DFT results

We ran rev-vdW-DF2//r2SCAN+rVV10 on benzaldehyde adsorbed on amorphous SiO2 with 4.1 Si-CH3 per nm² (not dissociated, surface concentration 0.69E14 cm-2) (remark: not checked against measurements; one small patch, and a learned potential made the glass; at best metastable, as a reacted form is lower in r2SCAN+rVV10) and found that its energy of adsorption, negative when adsorption is favorable is -0.64 eV.